Computed values

Crystal; Symmetry; Case; experimental value; Theory; Remark; Result
GaY4N5; R3m, no. 160; -; -; SCAN; doubtful; m_h* (harmonic average over directions) 6.421 m_0
AlGa2As3; C2221, no. 20; -; -; DFT (PBE); -; "D_calc 4.572 g/cm3; mean NN distance 2.484 angstrom; lattice parameter along the a axis 5.742 angstrom; lattice parameter b 17.23 angstrom; c lattice constant 5.745 angstrom"
NiRu; R-3m, no. 166; -; -; DFT (PBE); -; average volume per atom 12 Å³/atom
CoCuLi4O4; P2/m, no. 10; +1% biaxial strain in the (001) plane, other dimensions held; -; MACE-MPA-0 (machine-learned potential); -; "E(ε) − E(0) 1.444 meV/atom; mean in-plane stress σ_∥ (positive = tensile) 2.349 GPa"
SnHf2SiO8; I-4m2, no. 119; +2% biaxial strain in the (100) plane; -; DFT (PBE); -; "c lattice constant 6.545 angstrom; D_calc 7.022 g/cm3; mean NN distance 1.860 angstrom; min. Hf–1NN distance 2.058 angstrom; longest center-to-vertex distance in the Hf coordination polyhedron 2.298 angstrom; strain perpendicular to the (100) plane -1.684 %"
ZrGeSiO6; P2; -; -; DFT (PBE); -; heat of formation -2.5 eV atom⁻¹
L10 GaTi; -; -; -; PW91; -; average volume per atom 16 Å³/atom
Ge4SSe2Te; Pm; -; -; rev-vdW-DF2; -; m_h* (harmonic average over directions) 0.526 m_0
monoclinic Nb6C5; C2/m, no. 12; -; -; DFT (PBE); -; DOS within ~0.4 eV of E_F 0.356 states/eV per atom
PtSSe; -; 2D slab, -1% biaxial strain in its plane; -; MS2; -; "E(ε) − E(0) 2.774 meV/atom; mean normal membrane stress (tension positive) -1.094 N/m"
ordered Ni2Si0.25Ge0.75; P-6m2, no. 187; at 8 GPa; -; PET-OMat-S (machine-learned potential); -; average volume per atom 11 Å³/atom
Ga2InAs3; Imm2, no. 44; -; -; DFT-LDA; -; average volume per atom 24 Å³/atom
lead niobate; R3, no. 146; -1% biaxial strain in the (0001) plane; -; HSE06@PBE; -; calculated band gap 4.6 eV
ordered Cd0.5Zn0.5Te; R3m, no. 160; -; -; revPBE; -; calculated smallest direct gap 0.726 eV
VLiF3; R-3, no. 148; -1.5% biaxial strain in the (0001) plane; -; DFT (PBEsol); -; strain perpendicular to the (0001) plane 1.152 %
AlGaIn6N8; P3m1, no. 156; -1.5% biaxial strain in the (0001) plane; -; GFN1-xTB (tight binding); -; average volume per atom 16 Å³/atom
FePtNi2; Pmm2; -3% biaxial strain in the (001) plane; -; DFT (PBE); -; net spin moment 1.2 μB/atom
hafnium(IV) carbide; P63/mmc, no. 194; -; HfC (Fm-3m): formation enthalpy -230.1 kJ/mol (298 K); DFT (PBE); -; heat of formation -0.7 eV atom⁻¹
NaBiZr2O6; R3; +1% biaxial strain in the (10-10) plane; -; DFT (PBEsol); -; low-frequency dielectric constant 35
Sn3PdAu2; R-3c, no. 167; -; -; SevenNet-0 (machine-learned potential); -; second-order elastic constant C44 12.19 GPa
In3Al4P4As3; R3m; -; -; r²SCAN+D3(BJ); -; heat of formation -0.5 eV atom⁻¹
MoS2; -; sheet; -; DFT (PBEsol); -; heat of formation -0.8 eV atom⁻¹
WNbS2Se2; P-6m2, no. 187; at 0.5 GPa; -; PBE+D3(BJ); -; average volume per atom 19 Å³/atom
4H-germanium carbide; -; +2% biaxial strain in the (0001) plane; -; DFT (PBEsol); -; wavenumber of the lowest-lying optical phonon at the Brillouin zone centre (negative if imaginary) 116.8 cm^-1
AuAgTi6; P4/mmm, no. 123; P4/mmm order with 33% unlike pairs; -; DFT (PBE); -; "DOS within ~0.4 eV of E_F 1.583 states/eV per atom; total-energy difference E − E(ordered Fm-3m) 1.911 meV/atom"
Sn2HfPb3O9; Cmmm, no. 65; -; -; DFT (PBEsol); -; heat of formation -1.8 eV atom⁻¹
Cu2Al3; P-3m1; -; -; PET-OMat-S (machine-learned potential); without LO-TO splitting; highest phonon wavenumber at q = 0 (without LO–TO splitting) 344 cm^-1
Hf2SiGeO8; I-4; -; -; r2SCAN meta-GGA; doubtful: it includes the strain energy of another functional's geometry; heat of formation -3.2 eV atom⁻¹
SrIBr; P4/nmm; at 1 GPa; -; PET-OMat-S (machine-learned potential); -; average volume per atom 38 Å³/atom
ZnBeSeTe; Pmm2, no. 25; +3.6% biaxial strain in the (100) plane, other dimensions held; -; PBE+D3(BJ); without LO-TO splitting; highest phonon wavenumber at q = 0 (without LO–TO splitting) 410 cm^-1
WTiO5; I4mm, no. 107; -; -; revPBE; doubtful; m_h* (harmonic average over directions) 1.484 m_0
VZrS4; -; sheet; -; DFT (PBEsol); -; heat of formation -1.1 eV atom⁻¹